crystal	case	functional	remark	result
atomic I adsorbed on Si-terminated tetragonal WSi2(112) precovered with 8.0 Cl per nm²	1.24 nm² cell	rev-vdW-DF2	the surface itself rearranges; the layer rearranges into a higher form than its reference, and a lower one may exist; the layer has a lower arrangement that the search missed; may include a further rebuilding of the surface	shortest bond from adsorbate I to surface Si 2.52 Å; shortest bond from adsorbate I to surface W 2.98 Å
atomic I coadsorbed with a pre-existing CO adlayer (3.0 nm⁻²) on Si-terminated Mo<sub>3</sub>Si(110)	surface cell area 1.35 nm²	rev-vdW-DF2	-	shortest bond from adsorbate I to surface Si 2.69 Å; shortest bond from adsorbate I to surface Mo 2.93 Å
atomic I adsorbed on Si-terminated MnP-type RhSi(011) (axes b < a < c) precovered with 8.8 I per nm²	surface cell area 1.58 nm²	rev-vdW-DF2	the layer rearranges into a higher form than its reference, and a lower one may exist	shortest bond from adsorbate I to surface Si 2.68 Å